[r²SCAN] HfZrO₄ (Pc), Ta–vacancy defect pair (Ta(Hf)–V(O)), polar orthorhombic phase, alternating Hf/Zr (001) layers, charge state +1, O site coordinated by 2 Hf (2.13–2.25 Å) and 2 Zr (2.13–2.26 Å) (remark: such values missed their lab check): O 1s binding energy shift from the defect-free crystal in the initial-state approximation, for one atom 2.0 Å from the defect centre (lower value of 2 site types at this distance) = 0.40 eV, O 1s BE shift vs. defect-free bulk in the initial-state approximation (single atom 2.0 Å from the defect centre, higher-valued of 2 environments at this distance) = 0.56 eV, initial-state O 1s core-level shift ΔEB with respect to the perfect crystal for the atom at 2.1 Å from the defect centre = 0.49 eV, O 1s binding energy shift from the defect-free crystal in the initial-state approximation, for one atom 2.7 Å from the defect centre (lower value of 2 site types at this distance) = 0.33 eV, O 1s BE shift vs. defect-free bulk in the initial-state approximation (single atom 2.7 Å from the defect centre, higher-valued of 2 environments at this distance) = 0.61 eV, initial-state O 1s core-level shift ΔEB with respect to the perfect crystal for the atom at 2.9 Å from the defect centre = 0.23 eV
[r²SCAN] monoclinic HfO₂ (P2₁/c), Ba–Nb defect pair (Ba(Hf)–Nb(Hf)), net charge -1 e (remark: such values missed their lab check): initial-state O 1s core-level shift ΔEB with respect to the perfect crystal for the atom at 1.3 Å from the defect centre = 0.01 eV, initial-state O 1s core-level shift ΔEB with respect to the perfect crystal for the atom at 1.5 Å from the defect centre = 0.32 eV, initial-state O 1s core-level shift ΔEB with respect to the perfect crystal for the atom at 2.4 Å from the defect centre = 0.36 eV, initial-state O 1s core-level shift ΔEB with respect to the perfect crystal for the atom at 2.7 Å from the defect centre = -0.17 eV, initial-state O 1s core-level shift ΔEB with respect to the perfect crystal for the atom at 2.8 Å from the defect centre = -0.91 eV, initial-state O 1s core-level shift ΔEB with respect to the perfect crystal for the atom at 3.0 Å from the defect centre = -0.51 eV